Task: estimate the PET-OMAD-S (machine-learned potential) result for AsIn2P (P-4m2, no. 115) (-2% uniaxial strain along [001]).
Answer: lowest ω_opt(Γ) (< 0 if imaginary) 57.14 cm⁻¹